{"compound": "Sc4CS3", "space_group": "I4/mmm", "system": "(100) surface, 12.6 Å film", "method": "hybrid DFT (HSE06)", "remark": "doubtful: it includes the strain energy of another functional's geometry", "surface energy γ [J/m²]": 0.64}